[r²SCAN] AuSb (space group Pnma, #62) (remark: doubtful): calculated E_g = 0.00 eV
[HSE06+D3(BJ)] Nb₃TeCl₇ (space group P3̄m1, #164), 2D slab, number of layers: 1: calculated E_g = 1.67 eV
[PBEsol] Cs₂PaF₇ (space group C2/c, #15), neutral vacancy on the F sublattice (VF) (site 1 of 4), 40-atom supercell: M_tot per cell = 1 Bohr magnetons, largest on-site spin moment = 0.334 Bohr magnetons
[HSE06] Zr5Te4 (space group I4/m), Mg substituting for Zr (7-fold site), 1 in 15: density of states within about 0.4 eV of the Fermi energy = 0.509 states/eV per atom